Calculated properties

Bi2Sb2SeTe5, sheet; DFT-LDA (remark: doubtful); electron affinity χ: 4.50 eV
SnYSbTe4, freestanding sheet, on the lattice of SnBiSbTe4; PBEsol+SOC (remark: doubtful); electron affinity χ: 5.53 eV